Calculated properties

We ran DFT-r2SCAN on Ru on the Al site (Ru(Al)) in ordered In0.25Al0.75P (P-43m) (ordered alloy) (remark: the spin is unsure) and found that its number of unpaired electrons in the +1 charge state is 0.0, its number of unpaired electrons in the 0 charge state is 1 and its m_loc(Ru), q = 0, PAW-sphere projection is 0.57 μB.

We ran r²SCAN+rVV10 on Ga on Mg's site in MgZnSe2 (P-4m2) (an ordered alloy) and found that its number of unpaired electrons in the +1 charge state is 0.0 and its number of unpaired electrons in the 0 charge state is 1.

When K on Zn's site in ZnTe (F-43m) is calculated with r²SCAN+rVV10, the number of unpaired electrons in the +1 charge state is 0.0, the number of unpaired electrons in the 0 charge state is 1 and the number of unpaired electrons in the -1 charge state is 0.0.

We ran DFT-r2SCAN on Be on the Ti site (Be(Ti)) in rhombohedral BaTiO3 (R3m) and found that its number of unpaired electrons in the +2 charge state is 0.0, its number of unpaired electrons in the +1 charge state is 1, its number of unpaired electrons in the 0 charge state is 0.0 and its number of unpaired electrons in the -2 charge state is 0.0.

When vanadium on the Ge site in alpha-quartz GeO2 is calculated with DFT-r2SCAN, the number of unpaired electrons in the +1 charge state is 0.0, the number of unpaired electrons in the 0 charge state is 1, the number of unpaired electrons in the -1 charge state is 2, the m_loc(V), q = 0, PAW-sphere projection is 0.93 μB and the m_loc(V), q = -1, PAW-sphere projection is 1.77 μB.

We ran r²SCAN+rVV10 on Co on the Cd site (Co(Cd)) in ordered Mg0.75Cd0.25Te (P-43m) (ordered alloy) and found that its number of unpaired electrons in the +1 charge state is 4, its number of unpaired electrons in the 0 charge state is 3, its number of unpaired electrons in the -1 charge state is 2, its m_loc(Co), q = +1, PAW-sphere projection is 2.52 μB, its m_loc(Co), q = 0, PAW-sphere projection is 2.42 μB and its m_loc(Co), q = -1, PAW-sphere projection is 1.87 μB.

When W on the Al site (W(Al)) in ordered In0.25Al0.75As (P-43m) (ordered alloy) is calculated with DFT-r2SCAN (remark: the spin is unsure), the number of unpaired electrons in the +2 charge state is 1, the number of unpaired electrons in the +1 charge state is 2, the number of unpaired electrons in the 0 charge state is 3, the m_loc(W), q = +2, PAW-sphere projection is 0.93 μB, the m_loc(W), q = +1, PAW-sphere projection is 1.61 μB and the m_loc(W), q = 0, PAW-sphere projection is 2.21 μB.

We ran r²SCAN+rVV10 on interstitial W (W(i)) in BiSbTe3 (P2/m) (ordered alloy) (remark: the spin is unsure; a lower state may be missing) and found that its number of unpaired electrons in the +3 charge state is 3, its number of unpaired electrons in the +2 charge state is 2, its number of unpaired electrons in the 0 charge state is 0.0, its m_loc(W), q = +3, PAW-sphere projection is 2.08 μB and its m_loc(W), q = +2, PAW-sphere projection is 1.50 μB.

When Ca on the Al site (Ca(Al)) in Al7BN8 (Cm) (ordered compound, not a random alloy, Wyckoff site 4b, 4 × N at d_avg = 1.90 Å) is calculated with DFT-r2SCAN (remark: a lower state may be missing), the number of unpaired electrons in the 0 charge state is 1 and the number of unpaired electrons in the -1 charge state is 0.0.

When Ir on the Mo site (Ir(Mo)) in 2H-MoSe2 is calculated with r²SCAN+rVV10 (remark: the spin is unsure), the number of unpaired electrons in the +1 charge state is 0.0.

When Ga on Ta's site in Aurivillius-phase SrBi2Ta2O9 (Cmc21) is calculated with DFT-r2SCAN, the number of unpaired electrons in the +1 charge state is 1 and the number of unpaired electrons in the -2 charge state is 0.0.

When interstitial C (C(i)) in rocksalt PbSe (Fm-3m) is calculated with r²SCAN+rVV10 (remark: the spin is unsure; a lower state may be missing), the number of unpaired electrons in the +4 charge state is 0.0, the number of unpaired electrons in the +2 charge state is 0.0, the number of unpaired electrons in the +1 charge state is 1, the number of unpaired electrons in the -1 charge state is 1, the m_loc(C), q = +1, PAW-sphere projection is 0.25 μB and the m_loc(C), q = -1, PAW-sphere projection is 0.20 μB.

We ran DFT-r2SCAN on Pt on the La site (Pt(La)) in A-La2O3 (remark: the spin is unsure) and found that its number of unpaired electrons in the -3 charge state is 0.0, its m_loc(Pt), q = +6, PAW-sphere projection is 0.79 μB, its m_loc(Pt), q = +5, PAW-sphere projection is 0.66 μB, its m_loc(Pt), q = +4, PAW-sphere projection is 0.37 μB and its m_loc(Pt), q = +2, PAW-sphere projection is 0.43 μB.

We ran DFT-r2SCAN on Al on Ti's site in Pb2ZrTiO6 (R3m) and found that its number of unpaired electrons in the +1 charge state is 0.0.

We ran DFT-r2SCAN on Fe on Ga's site in luzonite Ga3AlAs4 (P-43m) (an ordered alloy) and found that its number of unpaired electrons in the 0 charge state is 5, its number of unpaired electrons in the -1 charge state is 4, its m_loc(Fe), q = 0, PAW-sphere projection is 3.60 μB and its m_loc(Fe), q = -1, PAW-sphere projection is 3.29 μB.

When interstitial As (As(i)) in ordered In0.5Al0.5P (P-4m2) is calculated with DFT-r2SCAN (remark: the spin is unsure; a lower state may be missing), the number of unpaired electrons in the +3 charge state is 0.0, the number of unpaired electrons in the +1 charge state is 0.0, the number of unpaired electrons in the 0 charge state is 1, the number of unpaired electrons in the -1 charge state is 0.0 and the m_loc(As), q = 0, PAW-sphere projection is 0.18 μB.

When vanadium (V, which isn't a vacancy) on In's site in zinc-blende InSb (F-43m) is calculated with r²SCAN+rVV10, the number of unpaired electrons in the 0 charge state is 2 and the m_loc(V), q = 0, PAW-sphere projection is 2.16 μB.

We ran DFT-r2SCAN on interstitial K in HfZrO4 (P-1) (an ordered alloy) (remark: a lower state may be missing) and found that its number of unpaired electrons in the +1 charge state is 0.0, its number of unpaired electrons in the 0 charge state is 1 and its m_loc(K), q = 0, PAW-sphere projection is 0.13 μB.

We ran DFT-r2SCAN on Zn on the Nb site (Zn(Nb)) in B-Nb2O5 (C2/c) and found that its number of unpaired electrons in the +3 charge state is 0.0, its number of unpaired electrons in the +2 charge state is 1, its number of unpaired electrons in the +1 charge state is 0.0, its number of unpaired electrons in the -3 charge state is 0.0 and its m_loc(Zn), q = +2, PAW-sphere projection is 0.02 μB.

We ran DFT-r2SCAN on interstitial Ta (Ta(i)) in cubic Sc2O3 (Ia-3) (remark: the spin is unsure; a lower state may be missing) and found that its number of unpaired electrons in the +5 charge state is 0.0, its number of unpaired electrons in the +4 charge state is 1, its number of unpaired electrons in the +3 charge state is 2, its number of unpaired electrons in the +2 charge state is 3, its number of unpaired electrons in the +1 charge state is 0.0 and its number of unpaired electrons in the 0 charge state is 1.